the (101) tetragonal intermetallic LiNiPd2 surface [No. 123] was studied in PBEsol, where its work function equals 4.5 eV.